Simulation summary

Compound, System, Method, Shortest distance from the molecule's H to the surface's W [Å], h(Hf) of the precursor above the uppermost heavy atom of the unperturbed layer [Å], Q_Bader(adsorbate) [e]
bare W(110), "tetrakis(dimethylamido)hafnium adsorbed on a full inhibitor layer of thiophene (bound by thiophene → C4H4S*; 2.7 per nm²), less one molecule per cell,, 1.48 nm² cell", r²SCAN+rVV10, 2.25, 3.3, 0.03